Simulation summary

Task: estimate the PET-OMat-S (machine-learned potential) result for cubic Ca2HgSb in Fm-3m, no. 225 (biaxially strained by +3% in the (111) plane).
Answer: energy difference ΔE with respect to the unstrained lattice 9.144 meV per atom and mean in-plane stress σ_∥ (positive = tensile) 1.668 GPa

Task: estimate the MACE-MPA-0 (machine-learned potential) result for cubic V4AlS8 in F-43m, no. 216 (+1.12% shear, axes [001] and [110]).
Answer: energy difference ΔE with respect to the unstrained lattice 0.327 meV per atom and shear stress component 0.535 GPa